Computed values

At the DFT-HSE06 level, MgAu2S4 in I41/a shows a ΔH_f of -0.4 eV atom⁻¹.
At the DFT-PBEsol level, Na3Sr3Zn3BiAs2 in Imm2 shows a ΔH_f of -0.4 eV atom⁻¹.
According to DFT-HSE06, HfZr5Ga3N3 in Cm has a ΔH_f of -1.2 eV atom⁻¹.
At the DFT-PBEsol level, Sc2SSe2 in Immm shows a ΔH_f of -1.8 eV atom⁻¹.